DFT results

compound; symmetry; theory; remark; E_mix (ref. MgPdAu6 and MgPdAg6, both I4/mmm) [meV/atom]
MgPdAg4Au2; Fmmm; vdW-DF-C09; doubtful: it includes the strain energy of another functional's geometry; 0.819